one Ta atom on a perfect, vacancy-free 1T-HfS2 ML sheet (freestanding), at the transition state for crossing the sheet / r2SCAN+rVV10 (remark: the spin state depends on the k-mesh) / Hirshfeld-partitioned spin magnetization on Ta: 0.01 Bohr magnetons / total magnetization: 1 Bohr magnetons
rutile TiO2 with 1 Al for Ti and 1 Sb for Ti in 8 formula units, lowest arrangement found, stress-free, space group Imm2, the ideal rutile cell's axes a ≤ b / DFT (LDA) (remark: the same calculation in PBEsol on the r2SCAN+rVV10 structure missed its lab check) / a-axis high-frequency permittivity ε∞: 6.22 / clamped-ion permittivity along the b axis: 6.22 / electronic (ion-clamped) permittivity along c: 7.28
gas-phase reaction Mg(acac)2(OH2) → Mg(acac)2 + H2O, acac: acetylacetonato / ωB97M(2)//PBE0-D3(BJ) (remark: not checked against measurements) / bond-breaking enthalpy at 298 K: 41.1 kJ/mol
amorphous InGaZnO4 with 6.9 OH per nm², Cl atom (in Cl4Ta; bonded to Ta) of reacted TaCl5 (split into Cl4Ta (on In and O) and Cl (on Ga)), coverage 0.86 per nm² / r2SCAN on r2SCAN+rVV10 geometries (remark: one small patch, and a learned potential made the glass; the surface is metastable, as it has a lower form; other products may be lower) / Cl Bader charge (ground state): -0.60 e / Cl Bader charge (core-hole state, incl. hole charge): 0.08 e / increase in the adsorbate's Bader electron population with the core hole (an overestimate of the charge transfer): 0.28